DFT results

Task: estimate the PBEsol ΔSCF on r²SCAN+rVV10 geometries result for a surface Hf atom (bonded to 4 O, and to N of the adsorbate; 0.8 Å below the adsorbate-free surface's top heavy atom) beside intact adsorbed pyridine on clean m-HfO2(001) (coverage 0.95 per nm²) (remark: its lab check passed, but had no case like this; the surface is metastable, as it has a lower form; its calibration, in a metal, may not carry over; a bond of the surface opens; less sure for a transition metal in a compound).
Answer: Hf 4f7/2 core-electron binding energy (CEBE) from the adsorbate-free substrate's vacuum level on a scale anchored to one measured line 21.86 eV